First-principles data

According to DFT-LDA, SrBi2S4 (R-3m) has a calculated band gap of 0.72 eV.
According to HSE06 hybrid DFT, AlAgMo2O8 (P-3m1, no. 164) (remark: doubtful) has a hole eff. mass (directional harmonic avg.) of 4.429 m_e.